Simulation summary

## Ta<sub>2</sub>Ru<sub>2</sub>NiCo<sub>3</sub> (C2/m)
PBEsol results
lowest zone-center optical phonon frequency (negative if imaginary): 72.24 cm⁻¹
electron-phonon mass enhancement parameter λ: 0.343
mean free path of electrons at room temperature: 5.243 nm

## Cd<sub>2</sub>Mg<sub>2</sub>SeS<sub>3</sub> (C2)
r2SCAN results
lowest zone-center optical phonon frequency (negative if imaginary): 63.16 cm⁻¹

## PbSi<sub>4</sub>C (Imm2), -3.6% uniaxial strain along [010]
PET-OMat-S (machine-learned potential) results
lowest zone-center optical phonon frequency (negative if imaginary): 73.24 cm⁻¹

## Al<sub>2</sub>In<sub>2</sub>PAsSb<sub>2</sub> (Fmm2), +2% uniaxial strain along [100]
PBEsol results
lowest zone-center optical phonon frequency (negative if imaginary): 57.61 cm⁻¹

## Sn<sub>2</sub>HfSiO<sub>8</sub> (Cmmm)
PET-MAD-S 1.6+D3(BJ) (machine-learned potential) results
lowest zone-center optical phonon frequency (negative if imaginary): 85.37 cm⁻¹
mean phonon thermal conductivity κ<sub>ph</sub> at a temperature of 300 K: 14.88 W m-1 K-1
κ<sub>l</sub>,avg (300 K, no isotope scattering): 15.14 W m-1 K-1

## beta-TiCu<sub>3</sub>
HSE06 results
lowest zone-center optical phonon frequency (negative if imaginary): 99.50 cm⁻¹

## Sn<sub>2</sub>PtSe<sub>6</sub> (P-31m)
r2SCAN+rVV10 results
lowest zone-center optical phonon frequency (negative if imaginary): 55.79 cm⁻¹

## MgZn<sub>3</sub>Se<sub>2</sub>Te<sub>2</sub> (P3m1), at 8 GPa
r2SCAN results
lowest zone-center optical phonon frequency (negative if imaginary): 13.98 cm⁻¹